Calculated properties

crystal; symmetry; case; method; remark; result
w-boron nitride; No. 186; (11-20) surface plane, 5.1 Å thin film; revPBE; doubtful: it includes the strain energy of another functional's geometry; surface energy per unit area 1.89 J m-2
CGe2Si; No. 156; Sb_Ge (next to 1 C), 1/18 substitution; PBE+D3(BJ); doubtful: it includes the strain energy of another functional's geometry; substitutional energy 1.51 eV
Ge3N8Si3; No. 6; -; r²SCAN; -; "calculated largest energy gap near the Fermi level 3.815 eV; calculated energy of the lowest unoccupied state relative to the highest occupied state 3.815 eV"
CoPd2Ni; Cmmm; -; r²SCAN; -; "density of states within about 0.4 eV of the Fermi energy 0.983 states/eV per atom; spin polarisation near the Fermi level -71.31 %; highest spin magnetic moment among all atomic sites 2.195 μB"
tungsten molybdenum oxide WMoO6; No. 99; N_O (next to 1 W), doped with 16.7% nitrogen; HSE06; -; "calculated largest energy gap near the Fermi level 0.215 eV; calculated energy of the lowest unoccupied state relative to the highest occupied state 0.000 eV; total spin moment ms of the cell 1 μB; highest spin magnetic moment among all atomic sites 0.544 μB"
Ge2Si; P3m1; -; PBE; -; calculated energy of the lowest unoccupied state relative to the highest occupied state 0.020 eV
Mg2GeSiN4; Pc; neutral Si vacancy, 32-atom cell; PBEsol+D3(BJ); doubtful: the moment doesn't fit the electron count, so bands are partly filled on this k-mesh; "calculated largest energy gap near the Fermi level 2.168 eV; calculated energy of the lowest unoccupied state relative to the highest occupied state 0.000 eV"
Ti5Te2Se2; C2/m; -; PBEsol; -; calculated E_gap 0.00 eV
potassium telluride K5Te3; No. 2; -; PBE; -; "lattice parameter along the a axis 6.538 angstrom; unit-cell edge length b 10.32 angstrom; c lattice constant 10.32 angstrom"
Ni2Al5; C2/m; (100) surface, 13.3 Å film; PBEsol; -; density of states within about 0.2 eV of the Fermi energy 0.394 states/eV per atom
WMoTe4; C2/m; sheet, 2 layers; HSE06@PBE; -; calculated min. direct gap 1.510 eV
intermetallic AlCu; No. 11; neutral v_Al (10-fold site), 32-atom supercell; PBEsol; -; "average outward displacement of the defect's nearest neighbors -0.064 angstrom; maximum host-atom displacement 0.258 angstrom"
Ga2SeTe; No. 8; nanosheet, 2-layer; LDA; doubtful; VBM depth below vacuum 4.65 eV
AsGa2In2P3; No. 38; -; PBE; -; energy relative to the composition-weighted average of In4P3As and Ga4P3As in their Amm2 forms 24.12 meV/atom
YSc2N3; Cmcm; (001) surface, 11.7 Å film; BLYP; -; VBM depth below vacuum 3.08 eV
Al6As3P2Sb; No. 8; -; PET-OMAD-S (machine-learned potential); -; "arithmetic mean of the Voigt and Reuss shear moduli 35.45 GPa; Young's modulus (Voigt–Reuss–Hill average) 90.70 GPa; highest phonon frequency at q = 0 for the cell used in the calculation 412.0 cm⁻¹; energy relative to the composition-weighted average of Al3PAs2 and Al3PSb2 in their Cm forms 11.03 meV/atom; polycrystalline Poisson's ratio ν (Hill average) 0.279; HV (empirical estimate) 5.353 GPa"